Ga2SiF6 (Pnnm, No. 58) by r²SCAN + spin-orbit coupling → hole-band spin splitting 0.00 meV, k-linear spin-splitting coefficient of the valence band 0.00 eV Å, conduction-band spin splitting 0.00 meV, conduction-band spin-splitting constant α 0.00 eV Å
CsRbHfCl6 (cesium rubidium hafnium chloride) (P-31c, No. 163) by r²SCAN + spin-orbit coupling → hole-band spin splitting 0.00 meV, k-linear spin-splitting coefficient of the valence band 0.00 eV Å, conduction-band spin splitting 0.00 meV, conduction-band spin-splitting constant α 0.00 eV Å
FrTl2NbS4 (francium thallium niobium sulfide) (I-42m, No. 121) by r²SCAN + spin-orbit coupling → hole-band spin splitting 4 meV, k-linear spin-splitting coefficient of the valence band 0.22 eV Å, conduction-band spin splitting 280 meV
Rb3Sc3TiSe8 (rubidium scandium titanium selenide) (R-3m, No. 166) by r²SCAN + spin-orbit coupling → hole-band spin splitting 0.00 meV, k-linear spin-splitting coefficient of the valence band 0.00 eV Å, conduction-band spin splitting 0.00 meV, conduction-band spin-splitting constant α 0.00 eV Å
Na2Zn3Cl8 (sodium zinc chloride) (R-3m, No. 166) by r²SCAN + spin-orbit coupling → hole-band spin splitting 0.00 meV, k-linear spin-splitting coefficient of the valence band 0.00 eV Å, conduction-band spin splitting 0.00 meV, conduction-band spin-splitting constant α 0.00 eV Å
FrNa2AsS4 (I-42m, No. 121) by r²SCAN + spin-orbit coupling → hole-band spin splitting 8 meV, k-linear spin-splitting coefficient of the valence band 0.08 eV Å, conduction-band spin splitting 0.00 meV
BaMgSbF (P4/nmm, No. 129) by r²SCAN + spin-orbit coupling → hole-band spin splitting 0.00 meV, k-linear spin-splitting coefficient of the valence band 0.00 eV Å, conduction-band spin splitting 0.00 meV, conduction-band spin-splitting constant α 0.00 eV Å
SrPaNbO6 (P-31c) by r²SCAN + spin-orbit coupling → hole-band spin splitting 0.00 meV, k-linear spin-splitting coefficient of the valence band 0.00 eV Å, conduction-band spin splitting 0.00 meV, conduction-band spin-splitting constant α 0.00 eV Å
C4H12O6P2 (P-1, No. 2) by r²SCAN + spin-orbit coupling → hole-band spin splitting 0.00 meV, k-linear spin-splitting coefficient of the valence band 0.00 eV Å, conduction-band spin splitting 0.00 meV, conduction-band spin-splitting constant α 0.00 eV Å
Rb4CaCd3Br12 (Im-3m) by r²SCAN + spin-orbit coupling → hole-band spin splitting 0.00 meV, k-linear spin-splitting coefficient of the valence band 0.00 eV Å, conduction-band spin splitting 0.00 meV, conduction-band spin-splitting constant α 0.00 eV Å
LiLaZr2N4 (lithium lanthanum zirconium nitride) (Cmcm, No. 63) by r²SCAN + spin-orbit coupling → hole-band spin splitting 0.00 meV, k-linear spin-splitting coefficient of the valence band 0.00 eV Å, conduction-band spin splitting 0.00 meV, conduction-band spin-splitting constant α 0.00 eV Å
K2MgH2F2 (I4/mmm, No. 139) by r²SCAN + spin-orbit coupling → hole-band spin splitting 0.00 meV, k-linear spin-splitting coefficient of the valence band 0.00 eV Å, conduction-band spin splitting 0.00 meV, conduction-band spin-splitting constant α 0.00 eV Å
RbKPdH2 (rubidium potassium palladium hydride) (I4mm, No. 107) by r²SCAN + spin-orbit coupling → hole-band spin splitting 0.00 meV, conduction-band spin splitting 6 meV
Cs2AlP3O10 (P21/c, No. 14) by r²SCAN + spin-orbit coupling → hole-band spin splitting 0.00 meV, k-linear spin-splitting coefficient of the valence band 0.00 eV Å, conduction-band spin splitting 0.00 meV, conduction-band spin-splitting constant α 0.00 eV Å
CaBeSiO4 (Cm, No. 8) by r²SCAN + spin-orbit coupling → hole-band spin splitting 0.00 meV, conduction-band spin splitting 0.00 meV
TlNbB2O6 (Pna21, No. 33) by r²SCAN + spin-orbit coupling → hole-band spin splitting 0.00 meV, conduction-band spin splitting 0.00 meV, conduction-band spin-splitting constant α 0.09 eV Å
Na3La9O3(BO3)8 (P-62m) by r²SCAN + spin-orbit coupling → hole-band spin splitting 0.00 meV, conduction-band spin splitting 0.00 meV
Zn2PdCl6 (zinc palladium chloride) (C2/c, No. 15) by r²SCAN + spin-orbit coupling → hole-band spin splitting 0.00 meV, k-linear spin-splitting coefficient of the valence band 0.00 eV Å, conduction-band spin splitting 0.00 meV, conduction-band spin-splitting constant α 0.00 eV Å
Fr2RbAsCl6 (Fm-3m, No. 225) by r²SCAN + spin-orbit coupling → hole-band spin splitting 0.00 meV, k-linear spin-splitting coefficient of the valence band 0.00 eV Å, conduction-band spin splitting 0.00 meV, conduction-band spin-splitting constant α 0.00 eV Å
CH4LiO3P (P21/c, No. 14) by r²SCAN + spin-orbit coupling → hole-band spin splitting 0.00 meV, k-linear spin-splitting coefficient of the valence band 0.00 eV Å, conduction-band spin splitting 0.00 meV, conduction-band spin-splitting constant α 0.00 eV Å
C9H12N4O (P-1, No. 2) by r²SCAN + spin-orbit coupling → hole-band spin splitting 0.00 meV, k-linear spin-splitting coefficient of the valence band 0.00 eV Å, conduction-band spin splitting 0.00 meV, conduction-band spin-splitting constant α 0.00 eV Å
K2HfS3 (potassium hafnium sulfide) (Cmcm, No. 63) by r²SCAN + spin-orbit coupling → hole-band spin splitting 0.00 meV, k-linear spin-splitting coefficient of the valence band 0.00 eV Å, conduction-band spin splitting 0.00 meV, conduction-band spin-splitting constant α 0.00 eV Å
Pd2Se3 (palladium selenide) (Cmcm, No. 63) by r²SCAN + spin-orbit coupling → hole-band spin splitting 0.00 meV, k-linear spin-splitting coefficient of the valence band 0.00 eV Å, conduction-band spin splitting 0.00 meV, conduction-band spin-splitting constant α 0.00 eV Å
Ba2S3 (barium sulfide) (I41md, No. 109) by r²SCAN + spin-orbit coupling → hole-band spin splitting 0.00 meV, conduction-band spin splitting 1 meV
CsYHgSe3 (cesium yttrium mercury selenide) (Cmcm, No. 63) by r²SCAN + spin-orbit coupling → hole-band spin splitting 0.00 meV, k-linear spin-splitting coefficient of the valence band 0.00 eV Å, conduction-band spin splitting 0.00 meV, conduction-band spin-splitting constant α 0.00 eV Å
Cs2Ce2S5 (cesium cerium sulfide) (Cmce, No. 64) by r²SCAN + spin-orbit coupling → hole-band spin splitting 0.00 meV, k-linear spin-splitting coefficient of the valence band 0.00 eV Å, conduction-band spin splitting 0.00 meV, conduction-band spin-splitting constant α 0.00 eV Å
P2-NaCoO2 by r²SCAN + spin-orbit coupling → hole-band spin splitting 0.00 meV, k-linear spin-splitting coefficient of the valence band 0.00 eV Å, conduction-band spin splitting 0.00 meV, conduction-band spin-splitting constant α 0.00 eV Å
Ba3Y2O6 (barium yttrium oxide) (Pbam, No. 55) by r²SCAN + spin-orbit coupling → hole-band spin splitting 0.00 meV, k-linear spin-splitting coefficient of the valence band 0.00 eV Å, conduction-band spin splitting 0.00 meV, conduction-band spin-splitting constant α 0.00 eV Å
CH8BLiN2O (C2/c, No. 15) by r²SCAN + spin-orbit coupling → hole-band spin splitting 0.00 meV, k-linear spin-splitting coefficient of the valence band 0.00 eV Å, conduction-band spin splitting 0.00 meV, conduction-band spin-splitting constant α 0.00 eV Å
Ba4AsTe2Cl (P2/m) by r²SCAN + spin-orbit coupling → hole-band spin splitting 0.00 meV, k-linear spin-splitting coefficient of the valence band 0.00 eV Å, conduction-band spin splitting 0.00 meV, conduction-band spin-splitting constant α 0.00 eV Å
Sr3Sc2O5Se (P4/mmm, No. 123) by r²SCAN + spin-orbit coupling → hole-band spin splitting 0.00 meV, k-linear spin-splitting coefficient of the valence band 0.00 eV Å, conduction-band spin splitting 0.00 meV, conduction-band spin-splitting constant α 0.00 eV Å
Ac(CN2)I (P21/m, No. 11) by r²SCAN + spin-orbit coupling → hole-band spin splitting 0.00 meV, k-linear spin-splitting coefficient of the valence band 0.00 eV Å, conduction-band spin splitting 0.00 meV, conduction-band spin-splitting constant α 0.00 eV Å